DFT results

Formula	Symmetry	Case	Functional	Remark	Phonon frequency (below which 50% of the heat is carried) [THz]	Phonon mean free path (below which 50% of the heat is carried) [nm]
wurtzite AlN	P63mc	interstitial Cr, charge +3, 3 unpaired electrons, no free-carrier scattering, 1e20 defects/cm³, 300 K, relaxation-time approximation	HSE06 (partly with r2SCAN force constants) + T-matrix and Boltzmann transport	the same calculation in r2SCAN missed its lab check on dopants that give free carriers; the defect's scattering is probably a little low; leaves out scattering by the defect's spin or reorientation	2.9	710
sapphire (alumina)	-	vanadium substitutional on Al, charge state 0, 2 unpaired spins, defect concentration 1e20 cm⁻³, at 300 K in the relaxation time approximation	r2SCAN + T-matrix and Boltzmann transport	this method missed its lab check; leaves out scattering by the defect's spin or reorientation	4.7	55
zinc-blende gallium arsenide	-	Ir substitutional on Ga, defect charge +1, spin moment 1 μ$_B$, 1×10²⁰ defects per cm³, 300 K, BTE-RTA, phonon-electron scattering not included	PBEsol (partly with r2SCAN force constants) + T-matrix and Boltzmann transport	the same calculation in r2SCAN missed its lab check on dopants that give free carriers; the defect's scattering is probably a little low; leaves out scattering by the defect's spin or reorientation; rough, as its electronic state depends on the k-points	1.9	64
zinc telluride (ZnTe)	F$\bar{4}$3m	Ge substitutional on Te, defect charge -2, conc. 1E20 cm-3, temp. 300 K, relaxation-time approx., w/o free-carrier scattering	r2SCAN + T-matrix and Boltzmann transport	this method missed its lab check on dopants that give free carriers; the defect's scattering is probably a little low; the change in the bonds probably reaches beyond the atoms calculated	0.94	420
zinc-blende aluminum antimonide	-	P substitutional on Al, defect charge +1, spin moment 1 μ$_B$, 1×10²⁰ defects per cm³, 300 K, BTE-RTA, phonon-electron scattering not included	PBEsol (partly with r2SCAN force constants) + T-matrix and Boltzmann transport	the same calculation in r2SCAN missed its lab check on dopants that give free carriers; the defect's scattering is probably a little low; leaves out scattering by the defect's spin or reorientation; from a small supercell, whose images affect the defect strongly	1.1	260
beta-Ga2O3	C2/m	W on Ga's site, octahedral Ga site, charge +2, 1 unpaired electron, no free-carrier scattering, 1e20 defects/cm³, 300 K, relaxation-time approximation	r2SCAN + T-matrix and Boltzmann transport	this method missed its lab check on dopants that give free carriers; the defect's scattering is probably a little low; leaves out scattering by the defect's spin or reorientation	2.0	69
zinc-blende BP	F-43m	Cr on B's site, charge -1, no free-carrier scattering, 1e20 defects/cm³, 300 K, relaxation-time approximation	r2SCAN + T-matrix and Boltzmann transport	this method missed its lab check on dopants that give free carriers	3.3	640